Calculated properties

Task: estimate the DFT (PBEsol) result for In substituting for Mn in MnFe2Si (space group Fm-3m) (1 in 8).
Answer: DOS within ~0.4 eV of EF 0.749 states/eV per atom, spin polarization P close to the Fermi level 74.93 %, net spin magnetisation per cell 20 μ_B and maximum local spin moment 2.544 μ_B

Q: What does BLYP give for ScCuSrN (space group P4/nmm)?
A: The DOS within ~0.4 eV of EF is 0.383 states/eV per atom.

Task: estimate the vdW-DF2 result for Al4Ni (space group C2/m).
Answer: DOS within ~0.4 eV of EF 0.349 states/eV per atom

Q: What does DFT (PBEsol) give for a neutral germanium vacancy (site 2 of 4) in SnSi₅C₂Ge₄ (space group P3m1) (36-atom cell)?
A: The DOS within ~0.4 eV of EF is 0.174 states/eV per atom.

Task: estimate the BLYP result for ZnAg₂FeO₄ (space group P2/m).
Answer: DOS within ~0.4 eV of EF 0.342 states/eV per atom, spin polarization P close to the Fermi level -69.26 % and maximum local spin moment 1.748 μ_B

Task: estimate the optB88-vdW result for AlLiNiSc (space group Imm2).
Answer: DOS within ~0.4 eV of EF 0.786 states/eV per atom

Task: estimate the DFT (r2SCAN) result for RhMn (space group Pm3̄m).
Answer: DOS within ~0.4 eV of EF 0.715 states/eV per atom, spin polarization P close to the Fermi level 70.73 % and maximum local spin moment 3.572 μ_B
Measurements on RhMn (tetragonal CuAu (L1_0) type, P4/mmm) find an ordered moment of 2.3 μB (for Mn, 77 K, neutron diffraction).

Q: What does HSEsol give for a zinc atom occupying a silver lattice site in Bi₃Ag₂Au₃ (space group P6₃/mcm) (1 in 8)?
A: The DOS within ~0.4 eV of EF is 0.316 states/eV per atom.

Task: estimate the DFT (r2SCAN) result for a neutral yttrium vacancy in CuScY (space group P31m) (27-atom cell).
Answer: DOS within ~0.4 eV of EF 0.852 states/eV per atom

Q: What does AM05 give for a neutral As vacancy (5-fold site) in Hf2GeAs3 (space group P-4m2) (24-atom cell)?
A: The DOS within ~0.4 eV of EF is 0.325 states/eV per atom.

Q: What does r²SCAN+D3(BJ) give for a chlorine atom occupying a sulfur lattice site (site 3 of 4) in Pt₄S₄Se₃Te (space group Pm) (1 in 8)?
A: The DOS within ~0.4 eV of EF is 0.231 states/eV per atom.

Q: What does SOGGA11 give for an indium atom occupying a tungsten lattice site (next to 2 S and 4 Se) in W₂Ta₂SSe₇ (space group Pm) (1 in 8)?
A: The DOS within ~0.4 eV of EF is 0.401 states/eV per atom.